DFT results

With hybrid DFT (HSE06), we obtain for cubic InKRb2F6 a calculated smallest valence-to-conduction band separation at the same k-point of 7.79 eV and a calculated electronic band gap Eg with SOC included of 7.52 eV.
With r2SCAN+U, we obtain for Ni3Sb(PO4)4 (Pm) an electronic density of states at the Fermi level N(EF) of 0.074 per eV per atom.